Calculated properties

Randomly located copper vacancy defects (V_Cu) in CuAl$_{2}$ (I4/mcm) (9% of Cu sites, equivalent to 2.9 per 100 total lattice sites) was studied in r2SCAN on PBEsol geometries, where its rough share of the projected density of states at the Fermi level (on Cu) equals 52 % and its rough share of the projected density of states at the Fermi level (on Al) equals 48 %.